Computed values

- P4/mbm Hf3Si2(100) on P21/c SrNb2O6(101): r2SCAN+rVV10 (remark: this method failed a lab check: work of separation) separation work 2.69 J/m^2
- film of Au3In on GaAs(100): r2SCAN interface energy E_int 0.48 J/m^2
- Ga in place of Si at the interface of NiSi(100) on Si(111), 1.3×10¹⁴ per cm²: r2SCAN (remark: the contact is strongly strained; the reference site may not be converged; an idealized interface; this method failed its lab check) E_seg (from bulk Si) -0.95 eV, segregation energy from bulk NiSi -0.40 eV, partition energy ΔE_part (NiSi − Si) -0.56 eV
- HfO2 covered by Hf3Ru: r2SCAN (remark: a learned potential made the glass; this method failed a lab check: effective work function on HfO₂) effective workfunction Φ_eff 3.385 eV
- I41/a CaMoO4(001) with an I41md TaP(001) overlayer: r2SCAN+rVV10 with HSE06 band edges (remark: this method failed a lab check: a barrier's change between two metals on one substrate) electron injection barrier 0.39 eV, hole injection barrier 4.43 eV
- ScGe on ZnSe(001): r2SCAN with HSE06 band edges (remark: this method failed its lab check) electron injection barrier 0.85 eV, hole injection barrier 1.44 eV
- film of Pt7Cu on AlGaN2(0001): r2SCAN interface energy E_int -0.12 J/m^2
- film of I41/amd HfSiO4(110) on P42/mnm RuO2(100): r2SCAN+rVV10 (remark: this method missed its lab check) optical dielectric constant of the film along the surface normal 3.67
- film of P-3m1 Sb2Te(0001) on R-3c Ga2O3(0001): r2SCAN+rVV10 closest atomic contact across the interface 2.73 Å, interfacial dipole energy -0.57 eV
- In0.25Al0.4375Ga0.3125As0.5P0.5/GaAs on GaAs(001): HSE06 + spin-orbit coupling conduction band lineup (second layer measured from the first layer) -0.241 eV, valence band lineup (first layer measured from the second layer) -0.445 eV, computed band gap Eg of the first layer 1.990 eV, computed band gap Eg of the second layer 1.304 eV
- Ta0.8Zr0.2O2.4 on 4H-SiC: r2SCAN with hybrid band edges (remark: a learned potential made the glass) hole tunneling barrier 2.036 eV
- film of C2221 Y3TaO7(100) on F-43m GaSb(110): r2SCAN+rVV10 separation work 0.77 J/m^2, closest atomic contact across the interface 1.92 Å, interfacial dipole energy -2.30 eV
- Sm on BP(110): r2SCAN with HSE06 band edges (remark: this method failed a lab check: a barrier's change between two contacts on one III–V crystal; this method failed a lab check: a barrier's change between two nitrides or other such compounds on Si or Ge; 4f levels left out) electron injection barrier 1.40 eV, hole injection barrier 0.54 eV
- Fm-3m LaSb(100) on P63/mmc InGaO3(10-12): r2SCAN+rVV10 closest atomic contact across the interface 2.23 Å, interfacial dipole energy -1.67 eV
- film of PdCu on Ga2AsP(001): r2SCAN interface energy E_int 0.17 J/m^2
- film of CaSi on Si(110), with N segregated at the interface: r2SCAN interface energy E_int -0.02 J/m^2
- P21/m HfTe3(001) on F-43m CdTe(110): r2SCAN+rVV10 (remark: this method failed a lab check: work of separation) separation work 0.23 J/m^2
- film of LaIr5 on Si(111): r2SCAN interface energy E_int -1.93 J/m^2
- Be0.9Er0.1O1.05 on Ge: r2SCAN (remark: a learned potential made the glass; this method failed its lab check) insulator density 3.531 g/cc, high-frequency dielectric constant of the insulator 2.819
- crystalline HfNbN2 on amorphous Al2O3 with 7 O/nm² between them: r2SCAN (remark: a learned potential made the glass) workfunction of the detached gate metal 5.276 eV
- film of I4/mmm Ba4Sb2O(001) on Aem2 Bi2TeO5(100): r2SCAN+rVV10 separation work 0.62 J/m^2, closest atomic contact across the interface 2.64 Å, interfacial dipole energy -0.37 eV
- film of Im-3m Mo(110) on Pm-3m MgAu(110): r2SCAN+rVV10 separation work 3.41 J/m^2, closest atomic contact across the interface 2.79 Å, contact potential 0.32 eV
- film of R-3c AlF3(01-12) on Im-3m Ta(110): r2SCAN+rVV10 (remark: an idealized interface; this method failed its lab check) relaxed-ion inverse interface capacitance -5.3 m²/F, relaxed-ion EOT penalty -1.8 Å
- anatase-structured TiO2(001)/Al3Sc(111) interface: r2SCAN+rVV10 with HSE06 band edges electron injection barrier 0.03 eV